First-principles data

product complex in the GaF2 + GeH3F abstraction channel of the gas-phase GaF3 + GeH3 reaction, multiplicity: doublet / ωB97X-D3(BJ) / r_Ga–F (bond cleaved in the reaction): 2.09 Å / gallium-fluorine bond order from Mayer analysis for the bond that the reaction breaks: 0.29 / r_Ge–F (bond formed during the reaction): 1.82 Å / Mayer bond order of the Ge–F bond formed in the reaction: 0.68